Computed values

Calculations on PuIr3B2 [#191] with r²SCAN yield an average DOS within approximately ±0.2 eV of the Fermi level of 0.384 states/eV per atom, a near-EF spin polarization of 64.71 % and a highest spin magnetic moment among all atomic sites of 4.935 μB.

With r2SCAN+D3(BJ), we obtain for W2MoS4Te2 [Cm] (+2% uniaxial strain along [010]) a maximum first-shell bond length around tellurium of 2.718 Å and an average lateral strain of -0.412 %.

Calculations on Sn2Ge3Se2Te3 [Imm2] (-1.5% uniaxial strain along [001]) with PBEsol yield an elastic strain energy of 0.837 meV/atom and an axial stress under uniaxial loading (tensile positive) of -0.688 GPa.

Calculations on WMo2VO8 [#10] with LAK yield an average DOS within approximately ±0.4 eV of the Fermi level of 0.492 states/eV per atom.